Q: What does HSE06 ΔSCF on r2SCAN geometries give for the O atom (of those within 4 Å) whose 1s level changes most at interstitial H (charge -1) in In-Ga-Zn oxide (amorphous, 2:1:3 metal atomic ratio) (remark: not checked against measurements; a learned potential made the glass; some sites aren't minima in HSE06; some sites include a lasting rearrangement of the glass; most sites probably have a lower form)?
A: The O 1s binding energy shift scatter (1σ, 28 sites) is 0.41 eV.